First-principles data

Within DFT (r2SCAN), Zr at the coincidence interface of Mo(110) with TiN(001) (most stable site, one solute atom per 0.84 nm², matched at 12:10 surface cells, rotated by 26.2°, TiN strained by -1.9% and -4.1%) (remark: an idealized interface, with no sites tried inside the TiN) is found to have a distance from the Zr solute to the nearest N atom of 2.27 Å, a distance from the Zr solute to the nearest Mo atom of 2.63 Å, a distance from the Zr solute to the nearest Ti atom of 2.90 Å, a Bader charge of the zirconium solute of 1.27 e and a V<sub>Voronoi</sub> of the Zr solute of 18.0 Å3.